With ωB97M-V//ωB97X-D3(BJ), we obtain for the gas-phase dissociative electron attachment e⁻ + Si(iBu)F3 → Si(iBu)F2 + F⁻ (remark: not checked against measurements) a thermochemical threshold energy at 0 K of 3.74 eV.

With transition-state theory on rev-vdW-DF2//r2SCAN+rVV10, we obtain for the reaction Ge2H6(g) → GeH3* + GeH3* (dissociative adsorption) at the two atoms of one dimer (bare Si and bare Si) on H-covered silicon (001) surface with 2×1 periodicity, apart from the reaction site, containing one C atom in the nearest like top-layer site not bonded to the reaction site (surface supercell of 2.36 nm²) (remark: r2SCAN+rVV10 missed its lab check on barriers; a lower path may exist) a log10 of the rate of crossing the barrier in s⁻¹ (from the gas at 1 Torr, per free site, 400 °C) of 1.6, a log10 of the rate of crossing the barrier in s⁻¹ (from the gas at 1 Torr, per free site, 600 °C) of 1.7, a log10 of the rate of crossing the barrier in s⁻¹ (from the gas at 1 Torr, per free site, 800 °C) of 1.8, a log10 of the rate of crossing the barrier in s⁻¹ (from the gas at 1 Torr, per free site, 1000 °C) of 1.9, a log10 of the rate constant of crossing the barrier in s⁻¹ (from the adsorbed state, 400 °C) of 9.8 and a log10 of the rate constant of crossing the barrier in s⁻¹ (from the adsorbed state, 600 °C) of 10.4.

With transition-state theory on HSE06-D3(BJ)//r2SCAN+rVV10, we obtain for the reaction O-H* + Hf(NMe2)4 → O-Hf(NMe2)3* + HNMe2 (Hf(NMe2)4 = tetrakis(dimethylamido)hafnium) at a full inhibitor layer of aniline (bound by aniline + OH* → C6H6N* + H2O; 3.6 per nm²) on OH-covered wurtzite CoO(0001) (5.7 bridging OH/nm²) as a model for the native oxide on Co (1.40 nm² surface unit cell, gas-phase pressure of 10 Pa) (remark: not checked against measurements; with estimated vibrations) a Arrhenius activation energy of the reaction from the adsorbed state (250 °C) of 1.45 eV, a log10 of the rate constant of the reaction from the adsorbed state in s⁻¹ (250 °C) of -6.2 and a log10 of the reaction probability per collision (250 °C) of -18.0.

Calculations on a 5-layer stack of WS2 in AbA BcB CaC AbA CaC stacking (site order: bottom to top, uppercase = anion) with r2SCAN+rVV10 yield a spacing between the facing atomic planes of layers 1 and 2 (from the bottom) of 3.130 Å, a spacing between the facing atomic planes of layers 2 and 3 (from the bottom) of 3.119 Å, a spacing between the facing atomic planes of layers 3 and 4 (from the bottom) of 3.119 Å and a spacing between the facing atomic planes of layers 4 and 5 (from the bottom) of 3.130 Å.

Calculations on a Ga atom (bonded to 4 O at 1.80 to 1.85 Å) (the lower in coupling of 2 such) in Ga2O3 in the amorphous state (pristine structure from quench run 4) with LAK on r2SCAN geometries (remark: such values missed their lab check; a learned potential made the glass) yield a quadrupole coupling C_Q of ⁷¹Ga of -6.7 MHz.

With PBEsol on rescaled r2SCAN geometries, we obtain for He at a vacancy trap site in W (Im-3m) (He in 14-fold W coordination) (remark: not checked against measurements) a binding energy of interstitial He to the vacancy (positive if they attract, without zero-point energy) of 4.63 eV and a binding energy of interstitial He to the vacancy (positive if they attract, with zero-point energy from r2SCAN) of 4.63 eV.

Calculations on gaseous SnMe(SiH3)⁺ (doublet, rearranged, cation of: methyl(silyl)tin) with ωB97X-D3(BJ) yield a Sn-C distance of 2.836 Å and a Sn-Si distance of 3.018 Å.

Calculations on a C atom (in CH3; bonded to 3 H, and to 3 Ru of the surface) of reacted AlHMe2 (split into CH4Al (on Ru) and CH3 (on Ru)) on bare Ru(0001) (coverage 0.99 per nm²) with PBEsol ΔSCF on r2SCAN+rVV10 geometries (remark: not checked against measurements; other products may be lower) yield a core-level C 1s binding-energy shift (relative to C bonded to 3 H and Al in gaseous AlHMe2, after adding the adsorbate-free surface's work function) of -0.36 eV.